Computed values

Compound  Space group  Case  Theory  Result
tetragonal LaCo2GeSi  I4mm  -  HSE06  density of states within about 0.2 eV of the Fermi energy 0.277 states/eV per atom
SnGeAs2  I-42d  on the lattice of ZnGeAs2  PBEsol  avg. NN distance r_NN 2.393 Å; average of the 4 shortest interatomic distances from the Sn site 2.547 Å